SevenNet-l3i5+D3(BJ) (machine-learned potential) predicts that Al$_2$GaIn$_3$Sb$_6$ (space group No. 8) (uniaxial strain ε = -1.2% along [100]) has a strain-induced change in total energy of 0.641 meV/atom and a tension-positive uniaxial stress of -0.538 GPa.
PET-OMat-S (machine-learned potential) gives Si$_3$Ge$_5$ (space group No. 25) ((100)-plane biaxial strain: +1.5%, cell clamped out of plane) a strain-induced change in total energy of 5.082 meV/atom and an average of the two in-plane principal stresses (tension taken as positive) of 2.369 GPa.
GFN1-xTB (tight binding) gives SnSi3C4 (space group P-43m) (+1.6% uniaxial strain along [111], other dimensions held) a strain-induced change in total energy of 3.573 meV/atom and a tension-positive uniaxial stress of 6.039 GPa.
MACE-MPA-0 (machine-learned potential) gives Co$_6$TiGe$_6$ (space group No. 191) ((11$\bar{2}$0) biaxial strain, ε = -1%) a strain-induced change in total energy of 3.038 meV/atom and an average of the two in-plane principal stresses (tension taken as positive) of -3.780 GPa.
DFT-PBEsol gives a sheet of CoNbTe$_2$ (ε$_{biax}$ = -1% in plane) a strain-induced change in total energy of 2.187 meV/atom and a mean in-plane 2D stress (positive = tensile) of -1.176 N/m.
Buckingham (force field) gives TiO$_2$ (space group No. 62) (under +0.75% shear between [100] and [010]) (remark: doubtful: it relaxed to a cell whose proportions differ from the given one's by over 8%) a strain-induced change in total energy of 0.075 meV/atom and a shearing stress of 0.145 GPa.
DFT-PBEsol predicts that cubic TiBaO$_3$ ((001) biaxial strain, ε = -0.75%) has a strain-induced change in total energy of 1.794 meV/atom and an average of the two in-plane principal stresses (tension taken as positive) of -2.758 GPa.
DFT-PBE predicts that cubic PbCsF$_3$ (uniaxial strain ε = +0.5% along [111]) has a strain-induced change in total energy of 0.017 meV/atom and a tension-positive uniaxial stress of 0.153 GPa.
DFT-PBEsol gives TaNbN2 (space group Imm2) (+2.4% biaxial strain in the (001) plane, other dimensions held) a strain-induced change in total energy of 31.45 meV/atom and an average of the two in-plane principal stresses (tension taken as positive) of 19.03 GPa.
MACE-MPA-0 (machine-learned potential) predicts that Al$_3$InO$_6$ (space group No. 8) ((010)-plane biaxial strain: +2.4%, cell clamped out of plane) has a strain-induced change in total energy of 14.34 meV/atom and an average of the two in-plane principal stresses (tension taken as positive) of 8.331 GPa.
EAM (force field) gives WTi (space group No. 65) ((001) biaxial strain, ε = -1%) a strain-induced change in total energy of 4.076 meV/atom and an average of the two in-plane principal stresses (tension taken as positive) of -3.957 GPa.
DFT-PBEsol predicts that Cd3Mg4S4Se3 (space group R3m) (-1.2% biaxial strain in the (11-20) plane) has a strain-induced change in total energy of 1.974 meV/atom and an average of the two in-plane principal stresses (tension taken as positive) of -0.971 GPa.